Crystal & Case & Method & Remark & Forward activation energy from the local minimum immediately preceding the transition state [eV] & Barrier of the reverse reaction from the nearest minimum on the product side of the transition state [eV] \\
\hline
the reaction cyclo[CH(O)CH2CH2CHCHCH2CH2CH]* → cyclo[CCH(O)CH2CH2CHCHCH2CH2]* + H* on Rh(100) & - & non-spin-polarized r2SCAN+rVV10//rev-vdW-DF2 & the same calculation in rev-vdW-DF2 missed its lab check; these minima needn't be the lowest & 0.068 & 0.767 \\
reaction SiBrI₂* → SiBrI* + I* on HfSi(210) & - & non-spin-polarized r2SCAN+rVV10//rev-vdW-DF2 & the same calculation in rev-vdW-DF2 missed its lab check; these minima needn't be the lowest & 0.070 & 0.208 \\
reaction Ni(acac)* → Ni* + acac* on Ni2Al3(10-11) & acac: acetylacetonate & non-spin-polarized r2SCAN+rVV10//rev-vdW-DF2 & the same calculation in rev-vdW-DF2 missed its lab check; these minima needn't be the lowest & 0.341 & 0.035 \\